[Fe(C<sub>3</sub>H<sub>4</sub>N<sub>2</sub>)<sub>2</sub>(OH)(H<sub>2</sub>O)<sub>3</sub>]²⁺(aq), octahedral, sextet, ligand bound by 2 ring N, protonated at ring N ×2; ligand, in any protonation state: pyrazole; ωB97M-V/SMD//B3LYP-D4 with no outer waters; intrinsic atomic orbital (IAO) charge of the Fe atom: 1.88 e; mean intrinsic atomic orbital charge per pyrazole ligand: 0.17 e; IAO charge per coordinated H2O (avg.): 0.11 e; sum of IAO atomic charges over the OH ligand: -0.56 e; IAO partial charge of the most positively charged hydrogen atom: 0.442 e; net spin population (α − β) on Fe: 4.29